r²SCAN gives VAg (P4/nmm) (at 16 GPa) a min. optical phonon freq. at Γ (imag. as negative) of 154.6 1/cm.
GGA-PBEsol predicts that CsNaCdO2 (C2/m) has a min. optical phonon freq. at Γ (imag. as negative) of 39.20 1/cm.
In experiments on unstrained CuAlTe2 (chalcopyrite, I-42d), a = 5.96, c = 11.77 Å (298 K) and the density is 5.47 g/cm³ (298 K). HSE gives chalcopyrite copper aluminum ditelluride ((100) biaxial strain, ε = -3%) a unit-cell parameter c of 11.65 angstrom, a ρ_calc of 5.340 g/cc, an average nearest-neighbor distance of 2.589 angstrom, a distance from tellurium to the closest atom in its first coordination shell of 2.581 angstrom, a distance from Te to its farthest first-shell neighbor of 2.613 angstrom and a perpendicular strain ε⊥ along the (100) normal of 3.271 %.
mBEEF gives hexagonal HfTiSi (#189) a ΔHf of -0.72 eV/atom.
Measurements on unstrained BaBr2 (Pnma) find a refractive index of 1.793 (at 589 nm). r²SCAN gives hexagonal barium bromide (-3% uniaxial strain parallel to [1-100]) a min. optical phonon freq. at Γ (imag. as negative) of 36.68 1/cm, a mean electronic dielectric constant ε∞ of 3.466 and a long-wavelength index of refraction (isotropic average) of 1.862.
LDA predicts that CeSnO4 (P4/nmm) (2 + 2 superlattice) has a mean atomic volume of 11.8 Å³ per atom.
MN15-L gives orthorhombic ordered Zr0.5Ti0.5N (#59) an electronic density of states near the Fermi level (within about 0.2 eV) of 0.352 states/eV per atom.
r²SCAN gives cubic Ba3MgO (#221) ((001) biaxial strain, ε = +1%) an electronic density of states near the Fermi level (within about 0.2 eV) of 0.899 states/eV per atom, a strain energy of 0.461 meV per atom and a half-trace of the in-plane stress tensor (compression negative) of 0.227 GPa.